Calculated properties

HSE06 hybrid DFT gives the (100) surface plane of tetragonal Cd4MgO5 (I-4) (3.9 Å film) (remark: doubtful: it includes the strain energy of another functional's geometry) an E_surf of 1.33 J/m^2. HSE06 hybrid DFT gives the (111) surface plane of cubic Pt3Co (Pm-3m) (4.4 Å film) (remark: doubtful: it includes the strain energy of another functional's geometry) an E_surf of 1.71 J/m^2. BEEF-vdW predicts that the (10-10) surface plane of trigonal NiPtCo2Fe2 (P-3m1) (14.0 Å film) (remark: doubtful: it includes the strain energy of another functional's geometry) has an E_surf of 2.07 J/m^2. DFT (PBEsol) gives the (10-10) surface plane of hexagonal SnCe (P63/mmc) (7.5 Å film) an E_surf of 0.73 J/m^2.